Computed values

* tetragonal WSi₂, point defect Gaᵢ: DFT-r2SCAN (remark: with the framework broken) binding energy of an extra gallium atom to the host lattice -6.38 eV
* HfTi5C4 (space group C2/m), interstitial Ga: DFT-r2SCAN binding energy of an extra gallium atom to the host lattice -1.47 eV, lattice volume expansion due to a single gallium interstitial 16.5 Å³, net cell magnetic moment change ΔM for one added Ga atom 0.00 μ_B
* HgCd₅O₆ (space group No. 12), point defect Gaᵢ: DFT-r2SCAN binding energy of an extra gallium atom to the host lattice -0.68 eV, lattice volume expansion due to a single gallium interstitial 33.8 Å³, net cell magnetic moment change ΔM for one added Ga atom 0.00 μ_B
* luzonite-type In₃GaAs₄ (space group No. 215), point defect Gaᵢ: r2SCAN+rVV10 binding energy of an extra gallium atom to the host lattice -2.40 eV, lattice volume expansion due to a single gallium interstitial 26.2 Å³, net cell magnetic moment change ΔM for one added Ga atom 0.00 μ_B
* Fe₇InN₂ (space group No. 225), point defect Gaᵢ: DFT-r2SCAN (remark: with one Fe atom pushed out of its site, with the framework broken) binding energy of an extra gallium atom to the host lattice -2.26 eV
* cubic CdS (space group No. 216), point defect Gaᵢ: DFT-r2SCAN binding energy of an extra gallium atom to the host lattice -2.86 eV, lattice volume expansion due to a single gallium interstitial 25.7 Å³, net cell magnetic moment change ΔM for one added Ga atom 0.00 μ_B
* YZrN₂ (space group No. 166), point defect Gaᵢ: DFT-r2SCAN (remark: with one N atom pushed out of its site) binding energy of an extra gallium atom to the host lattice -7.16 eV, lattice volume expansion due to a single gallium interstitial 27.6 Å³
* Ti₄Ga₂AlGe₅ (space group No. 119), point defect Gaᵢ: DFT-r2SCAN (remark: with one Al atom pushed out of its site, with the framework broken) binding energy of an extra gallium atom to the host lattice -2.05 eV
* TaNi₆Al (space group No. 194), point defect Gaᵢ: DFT-r2SCAN (remark: with the framework broken) binding energy of an extra gallium atom to the host lattice -4.09 eV
* columbite-type MgV₂O₆, point defect Gaᵢ: DFT-r2SCAN binding energy of an extra gallium atom to the host lattice 0.83 eV, lattice volume expansion due to a single gallium interstitial 14.4 Å³, net cell magnetic moment change ΔM for one added Ga atom 3 μ_B
* TiGeSi (space group No. 15), point defect Gaᵢ: DFT-r2SCAN (remark: with the framework broken) binding energy of an extra gallium atom to the host lattice -2.68 eV
* VS (space group No. 194), point defect Gaᵢ: DFT-r2SCAN (remark: with the framework broken) binding energy of an extra gallium atom to the host lattice -5.92 eV